## clinopyroxene MgGeO3 (space group C2/c), (001) surface, 10.3 Å film
PBE results
surface formation energy: 1.2 J/m²

## Mn₃Pt (space group #194), (0001) slab, 4.0 Å film
PBEsol results
remark: doubtful
surface formation energy: 2.8 J/m²

## Cu (space group Fm-3m), (111) surface, 6.2 Å film
PET-MAD-S 1.6 (machine-learned potential) results
surface formation energy: 1.6 J/m²
observed: Cu (Fm-3m): mean surface energy 1.67 J/m² (solid-vapour, used for boundary data at 1065 C)

## GaAl3N4 (space group P3m1), (11-20) surface, 6.3 Å film
PBEsol results
surface formation energy: 2.2 J/m²

## PdIr (space group #166), (101̄1) slab, 7.1 Å film
r2SCAN+SOC results
remark: doubtful: it includes the strain energy of another functional's geometry
surface formation energy: 2.1 J/m²

## wurtzite indium phosphide (space group #186), (101̄0) slab, 14.6 Å film
PET-MAD-S 1.6 (machine-learned potential) results
surface formation energy: 0.6 J/m²
observed: InP (F-43m): surface energy 0.86 J/m² ((110) face, fracture surface energy)

## rock-salt HfN (space group Fm-3m), (001) surface, 11.3 Å film
PBE results
surface formation energy: 1.5 J/m²

## CuSn₄ (space group #68), (110) slab, 8.3 Å film
LDA results
remark: doubtful: it includes the strain energy of another functional's geometry
surface formation energy: 0.6 J/m²

## AlVC₂ (space group #160), (112̄0) slab, 4.9 Å film
LDA results
remark: doubtful: it includes the strain energy of another functional's geometry
surface formation energy: 2.4 J/m²

## WN2 (space group P-6m2), (11-20) surface, 7.2 Å film
LDA results
remark: doubtful: it includes the strain energy of another functional's geometry
surface formation energy: 4.0 J/m²

## alpha-Zr (space group P63/mmc), (10-11) surface, 14.8 Å film
MEAM (force field) results
surface formation energy: 2.4 J/m²
observed: Zr (α (hcp), P63/mmc): mean surface energy 1.9 J/m²

## Hf2S (space group P63/mmc), (10-10) surface, 5.9 Å film
PBEsol results
remark: doubtful: it includes the strain energy of another functional's geometry
surface formation energy: 2.3 J/m²

## Ir₃Rh (space group #12), (010) slab, 6.8 Å film
LDA results
remark: doubtful: it includes the strain energy of another functional's geometry
surface formation energy: 3.9 J/m²

## wurtzite copper(I) chloride (space group #186), (101̄0) slab, 9.9 Å film
BLYP results
remark: doubtful: it includes the strain energy of another functional's geometry
surface formation energy: 0.0 J/m²

## ordered Mg₀.₅Zn₀.₅O (space group #160), (112̄0) slab, 6.5 Å film
SevenNet-l3i5 (machine-learned potential) results
surface formation energy: 1.1 J/m²

## Si₄C (space group #160), (112̄0) slab, 7.0 Å film
r2SCAN results
surface formation energy: 1.0 J/m²